Q: What does r2SCAN+rVV10 give for Sc,H-codoped polar orthorhombic HfO₂ (Pca2₁) with Sc on 6.25% of cation sites and H on 3.12% of anion sites (unstressed, disorder represented by a single Hf₃₀Sc₂O₆₂H₂ quasirandom cell) (remark: not checked against measurements)?
A: The Hill average of the bulk modulus, KH is 223 GPa and the modulus of rigidity (Hill average) is 116 GPa.

Q: What does r2SCAN+rVV10 give for HfO₂:Mg,Mo (6.25 and 6.25 cat%, respectively) in the monoclinic P21/c phase (unstressed, disorder represented by a single Hf₂₈Mg₂Mo₂O₆₄ quasirandom cell) (remark: not checked against measurements)?
A: The Hill average of the bulk modulus, KH is 177 GPa and the modulus of rigidity (Hill average) is 95 GPa.